formula, case, method, remark, result
amorphous In-Ga-Zn oxide (In:Ga:Zn = 2:1:1), "O atom (bonded to 4 In; 2.93 Å from the defect) at interstitial H (charge -1; as a hydroxyl; nearest metals Zn at 2.3 Å, In at 2.6 Å, In at 2.7 Å, In at 3.0 Å and In at 3.0 Å)", r2SCAN, "such values missed their lab check; a learned potential made the glass; it may ionize in a larger cell; metals trap two of the electrons, and in HSE06 such forms are almost never as stable as charge +1", C_Q(¹⁷O) -3.04 MHz; quadrupole asymmetry parameter η 0.34
amorphous InGaZnO₄ quenched at 270 K/ps, "O atom (bonded to 2 In and 1 Ga; 3.28 Å from the defect) at an O vacancy (charge +2; the missing O was bonded to 2 In, 1 Ga and 1 Zn; nearest metals In at 2.3 Å, Zn at 2.5 Å, In at 3.0 Å, Ga at 3.3 Å and Ga at 3.4 Å)", HSE06 on r2SCAN geometries, such values missed their lab check; a learned potential made the glass; includes a lasting rearrangement of the glass, C_Q(¹⁷O) 6.01 MHz